Calculated properties

the reaction Co(CH3CH(CH2)CH3)(tmeda)Cl* + H* → Co(tmeda)Cl* + CH3CH(CH3)CH3* on Al/Co-terminated CoAl(110) (tmeda: tetramethylethylenediamine) was studied in rev-vdW-DF2 (remark: the barrier may be far too high, as the path may not begin at the reactant's lowest pose; the path may not begin at the reactant's pose; further bonds break past the saddle), where its length of the breaking Co-C bond in the transition state equals 2.08 Å, its forming C-H bond distance at the TS equals 1.54 Å, its magnitude of the TS imaginary frequency with the slab atoms held fixed equals 587 cm⁻¹, its total net Bader charge of the adsorbed species in the TS geometry equals -0.41 e and its ZPE difference between transition state and initial state equals 0.06 eV. the reaction Co(Cp)* → Co* + (Cp)* on Si-terminated CoSi2(111) precovered with 16.1 Si per nm² (1.12 nm² cell) was studied in rev-vdW-DF2, where its length of the breaking Co-C bond in the transition state equals 2.40 Å, its magnitude of the TS imaginary frequency with the slab atoms held fixed equals 69 cm⁻¹, its total net Bader charge of the adsorbed species in the TS geometry equals -0.65 e and its ZPE difference between transition state and initial state equals -0.07 eV. the surface step Co(CH3)Cl* + H* → CoCl* + CH4* on the (0001) face of cobalt was studied in rev-vdW-DF2 (remark: the saddle is only one stage's, and another may be higher; DFT didn't follow the whole path), where its length of the breaking Co-C bond in the transition state equals 2.00 Å, its forming C-H bond distance at the TS equals 1.61 Å, its magnitude of the TS imaginary frequency with the slab atoms held fixed equals 775 cm⁻¹, its total net Bader charge of the adsorbed species in the TS geometry equals -0.35 e and its ZPE difference between transition state and initial state equals -0.01 eV.